First-principles data

transition-state theory on optB88-vdW//r2SCAN+rVV10 predicts that the reaction [C4H7O]* + Mo(PhEt)2 → [C4H7O]Mo(PhEt)* + PhEt (Mo(PhEt)2 = bis(ethylbenzene)molybdenum) at a full inhibitor layer of butanal (bound by butanal → C4H7O* + ½ H2; 5.6 per nm²) on bare TiN(100) surface (1.78 nm² surface unit cell, gas-phase pressure of 10 Pa) (remark: not checked against measurements; a higher saddle may lie on the way; from a constrained structure, not a true saddle; with estimated vibrations) has a log10 of the reaction probability at 250 °C of -42.5.
transition-state theory on optB88-vdW//r2SCAN+rVV10 predicts that the reaction GaMe3 → GaMe2* + Me* (GaMe3 = trimethylgallium) on bare Mo(110) (1.12 nm² cell, gas at 10 Pa) (remark: r2SCAN+rVV10 missed its lab check on sticking probabilities; a lower, reacted state exists; an upper limit; no saddle was found) has a log10 of the reaction probability at 250 °C of 0.0.